DFT results

## Ti3Co3Ge2Si (P-6), +1.5% biaxial strain in the (10-10) plane, other dimensions held
DFT (PBEsol) results
remark: doubtful
strain energy Es: 6.657 meV/atom

## TiO2 (P3_221)
DFT (PBEsol) results
shear modulus (VRH average): 13.04 GPa
E_Hill: 35.53 GPa
C11: 67.30 GPa
C12: 27.95 GPa
C13: 32.99 GPa
experimental value: TiO2 (P42/mnm): Young's modulus = 273 GPa (density 4200 kg/m3, read from graph); TiO2 (rutile, P42/mnm): shear modulus = 108.1 GPa

## NiAsO3 (R3c)
MS2 results
remark: not the ground state; doubtful: it includes the strain energy of another functional's geometry
E_f: -1.1 eV atom⁻¹

## WVS4, atomically thin sheet, -1.5% biaxial strain in its plane
DFT (PBEsol) results
work function Φ: 5.8 eV